Task: estimate the HSE06 result for the (11-20) surface of TaTi2SiC4 (space group P3m1) (6.5 Å film) (remark: doubtful: it includes the strain energy of another functional's geometry).
Answer: surface energy 2.02 J/m2

Q: What does OFR2 give for Ca2IrZn6 (0001) (space group P-3m1, No. 164) (t_film = 11.9 Å) (remark: doubtful: it includes the strain energy of another functional's geometry)?
A: The surface energy is 0.97 J/m2.

Q: What does r²SCAN give for O'3-NaNiO2 (100) (t_film = 5.0 Å)?
A: The surface energy is 1.25 J/m2.

Q: What does LDA give for the (11-20) surface of KMnSbI6 (space group P312) (15.1 Å film) (remark: doubtful: it includes the strain energy of another functional's geometry)?
A: The surface energy is 0.20 J/m2.